DFT results

[GGA-PBEsol] ordered Zr0.75Ti0.25Se2 in Cm (remark: doubtful: the cell and its end members may not have kept one structure): enthalpy of mixing ΔH_mix from the P21/m end members ZrSe2 and TiSe2 = 6.940 meV/atom